First-principles data

r2SCAN run on orthorhombic VHfAs(210) surface [No. 62] (remark: on (210), next to Hf and V) finished: energy of dissociatively adsorbed CH4 with adjacent fragments, using the r²SCAN functional = -1.19 eV
r2SCAN run on rhombohedral Ga2Sr3O6 [No. 161] finished: self-trapping energy for holes = 0.895 eV, energy of the self-trapped hole level above the valence band maximum = 2.20 eV
r2SCAN run on orthorhombic CuPd3Ca4 [No. 25] finished: atomic volume = 23 Å3/atom
r²SCAN+rVV10 run on monoclinic ErNa3Br6 [No. 14] finished: calculated density = 4.20 g/cm³, energy above the convex hull of competing phases = 7 meV atom⁻¹
r²SCAN+rVV10 run on trigonal Hf6ON2 [No. 162] finished: E_f = -1.6 eV/atom
r²SCAN+rVV10 run on Zn2BeTe3 [Cc] finished: net magnetic moment μ = 0.0 μB per atom
r2SCAN run on orthorhombic RhScGe(201) surface [No. 62] finished: WF = 4.0 eV
r²SCAN+rVV10 run on cubic RhBiTe [No. 198], neutral vacancy on the tellurium sublattice (V_Te) finished: total magnetic moment change ΔM upon vacancy formation = 0.00 μ_B